Simulation summary

When ordered Hg0.2Zn0.8Te in No. 44 is calculated with HISS, the computed band gap is 1.93 eV.
When ordered In0.5Ga0.5As in No. 65 is calculated with B1WC, the computed band gap is 0.69 eV. Experimentally, In0.5Ga0.5As (alloy, F-43m) has a band gap of 0.72 eV (polycrystal, 300 K, direct, n = 5e16 to 2.5e18 cm-3, photoconductivity).
When Mg2Nb2Se7 in No. 12 is calculated with HSE, the computed band gap is 0.72 eV.
We ran HSE on AlC4NbTi6 in No. 187 and found that its computed band gap is 0.00 eV.
We ran LDA on Hf2AlSi2 in Immm (+0.8% biaxial strain in the (010) plane) and found that its computed band gap is 0.00 eV.
When Bi2In2S5 in No. 164 (on the lattice of In2Bi2Se5) is calculated with LDA, the computed band gap is 0.00 eV.
We ran r²SCAN on MoNiTa2 in No. 123 and found that its computed band gap is 0.00 eV.
We ran GGA-PBEsol on Cd3S2Se in No. 15 and found that its computed band gap is 0.00 eV.
We ran r2SCAN+rVV10 on Pd2CuIn in I4/mmm and found that its computed band gap is 0.00 eV.
We ran GW (G0W0@r2SCAN) on H4Li2Mg in No. 139 and found that its computed band gap is 4.72 eV.
We ran DD-RSH-CAM on CdPb2S3 in No. 71 (+1.6% biaxial strain in the (001) plane, other dimensions held) and found that its computed band gap is 1.17 eV.
We ran r²SCAN on B2BaSe6Si in No. 1 and found that its computed band gap is 2.66 eV.